DFT results

Compound & Space group & System & Method & Result \\
\hline
hexagonal yttrium nickel aluminum boride (YNi$_{3}$AlB) & P6/mmm & $\mathrm{C_{i}}$ (q = 0), 36-atom simulation cell & HSE03 & density of states within about 0.4 eV of the Fermi level 0.447 states/eV per atom \\
orthorhombic V$_{4}$NiGa intermetallic & Cmmm & (100) surface, thickness t = 7.8 Å & MVS & density of states within about 0.2 eV of the Fermi level 0.962 states/eV per atom \\
InGa4Te7 & Pmn21 & Cd substituting for Ga (site 2 of 2), 1 in 8 & r²SCAN & calculated widest gap near the Fermi level 0.520 eV; calculated gap between filled and empty levels 0.174 eV \\
tetragonal IrRhIn$_{2}$ intermetallic & P4/mmm & $\mathrm{Ag_{Rh}}$, substituted fraction x = 1/8 & r²SCAN+SOC & density of states within about 0.4 eV of the Fermi level 0.422 states/eV per atom \\